Computed values

Calculations on tetragonal Na2S4SnZn (I-42m, No. 121) with GGA-PBEsol yield a computed band gap of 1.32 eV. As measured, Na2S4SnZn (tetragonal, I-4) has a band gap of 3.1 eV. With GGA-PBEsol, we obtain for FeCoPt6Ni6 (Cm) a net moment of 0.73 μB per atom. Calculations on monoclinic ordered PbMg3Se3.5S0.5 (Cm, No. 8) with MS0 (remark: doubtful: it includes the strain energy of another functional's geometry) yield an energy of formation of -1.08 eV per atom. With SevenNet-l3i5 (machine-learned potential), we obtain for tetragonal Ag4LuO8Y (I-4, No. 82) (remark: without LO-TO splitting) a top optical phonon of 522 cm⁻¹. With DFT-LDA, we obtain for monoclinic ordered Rb0.4Na0.6Br (C2/m, No. 12) (remark: doubtful: it includes the strain energy of another functional's geometry) an energy of formation of -1.85 eV per atom. With HSE06 hybrid DFT, we obtain for orthorhombic CoV11 (Immm, No. 71) a volume of 12.7 Å³ per atom. With r2SCAN meta-GGA, we obtain for hexagonal PuSb (P6_3/mmc, No. 194) a lowest optical phonon at the zone centre (negative if imaginary) of 70.19 cm⁻¹. Calculations on orthorhombic BaO4SnSr (Cmc2_1, No. 36) with r2SCAN meta-GGA yield a volume of 15.7 Å³ per atom. With v2-sregTM, we obtain for Zr6GaAl (P-6m2) a computed band gap of 0.00 eV. With optB88-vdW, we obtain for cubic Ac2FeNaS6 (Fm-3m, No. 225) a net moment of 0.28 μB per atom. Calculations on cubic BeTe (F-43m, No. 216) (under biaxial strain of -0.8% in the (111) plane) with GFN1-xTB (tight binding) yield an energy relative to the unstrained cell of 1.806 meV/atom and a mean in-plane stress, positive in tension of -1.727 GPa. Calculations on Mg2SnSe4 (Fd-3m) (+0.8% biaxial strain in the (001) plane) with MS0 yield an energy relative to the unstrained cell of 0.667 meV/atom and a mean in-plane stress, positive in tension of 0.573 GPa. With MS-PBEl, we obtain for tetragonal PbS3Te2Zn4 (I4/mmm, No. 139) (remark: doubtful: it includes the strain energy of another functional's geometry) an energy of formation of -0.19 eV per atom. Calculations on rhombohedral La2STe2 (R-3m, No. 166) (under biaxial strain of -3% in the (0001) plane) with r2SCAN+D3(BJ) yield a mean electron mass of 0.47 electron masses. With DD-PBE0, we obtain for Ag2SnCl6 (R-3) (-2% biaxial strain in the (0001) plane) a computed band gap of 3.94 eV. Calculations on 1T-S2Ti with r2SCAN+D3(BJ) yield an energy of formation of -1.58 eV per atom. As measured, S2Ti (P-3m1) has a formation enthalpy of -407.1 kJ/mol (A (low-temperature solid), 298 K). Calculations on tetragonal LaNi2S4 (I4_1/a, No. 88) (antiferromagnetic order between adjacent (110) planes) with optB88-vdW yield a density of states within about 0.4 eV of the Fermi level of 0.728 states/eV per atom and a largest spin moment on one atom of 0.007 μB. With HSE06 hybrid DFT, we obtain for tetragonal ordered FrNa0.5Li0.5Se (P-4m2, No. 115) (under uniaxial strain of -3% in the [100] direction) an onset of strong absorption (10 per μm) of 3.898 eV, a reflectance at 589 nm of 13.17 %, a refractive index at 589 nm of 2.139, an extinction coefficient at 589 nm of 0.000, a refractive index at 193 nm of 1.702 and an extinction coefficient at 193 nm of 1.449. With mBEEF, we obtain for orthorhombic PtS2SnTe2 (Imm2, No. 44) a density of states within about 0.4 eV of the Fermi level of 0.162 states/eV per atom. Calculations on rhombohedral Fe3Mn2Pt3 (R3m, No. 160) (P = 6 GPa) with MACE-MPA-0 (machine-learned potential) yield a volume of 13.2 Å³ per atom. With PBEsol+DMFT, we obtain for CoPd5 (Cmmm) (at 7.5 GPa) a computed band gap of 0.00 eV. With GGA-PBEsol, we obtain for tetragonal MoSiZr (I4/mmm, No. 139) a bulk modulus of 178 GPa. With MACE-MPA-0+D3(BJ) (machine-learned potential), we obtain for CH4N2O (P21/c) a volume of 9.6 Å³ per atom. With GGA-PBEsol, we obtain for triclinic AlAsSSe3 (P1, No. 1) an energy of formation of -0.31 eV per atom. Calculations on hexagonal MgSnZn (P6_3/mmc, No. 194) with r2SCAN+SOC yield a density of states within about 0.2 eV of the Fermi level of 0.314 states/eV per atom. With r2SCAN+rVV10, we obtain for triclinic Mg2O7V2 (P-1, No. 2) (under uniaxial strain of -0.5% in the [010] direction) (remark: doubtful) a hole mass (harmonic mean over directions) of 2.485 m_e. With SCAN, we obtain for Mg2Ni3Si Laves phase (remark: doubtful: it includes the strain energy of another functional's geometry) an energy of formation of -0.49 eV per atom. With GGA-PBEsol, we obtain for InGaO3 (P61) (-1% uniaxial strain along [0001]) a mean electron mass of 0.32 electron masses. With DFT-LDA, we obtain for monoclinic Hf2S3 (C2/m, No. 12) an energy of formation of -1.79 eV per atom. Calculations on monoclinic Hf2IrPdSi2 (P2_1/c, No. 14) with HSE06 hybrid DFT yield a density of states within about 0.4 eV of the Fermi level of 0.321 states/eV per atom. With r2SCAN meta-GGA, we obtain for trigonal AsBaMoO6 (P-31c, No. 163) a largest spin moment on one atom of 0.802 μB. Calculations on trigonal IO6SrTl (P312, No. 149) (under uniaxial strain of -3% in the [1-100] direction) with DD-r2SCANH yield a computed band gap of 4.64 eV.